r2SCAN predicts that cleavage on the (111) plane of Ru (Fm-3m) (cut between atomic planes 2.19 Å apart) has a density of broken bonds of 48.4 per nm² and a longitudinal elastic stiffness along the plane's normal of 673 GPa.